Calculated properties

At the revPBE+D3 level, CdInAlO₄ in R3m (under biaxial strain of -1.6% in the (11-20) plane) (remark: doubtful) shows a hole eff. mass (directional harmonic avg.) of 2.731 m₀.
At the GGA-PBE level, Ga₃P₂As in Imm2 shows a polycrystalline transverse sound velocity of 3.282 km/s and a Debye temperature from elastic constants of 387.6 K.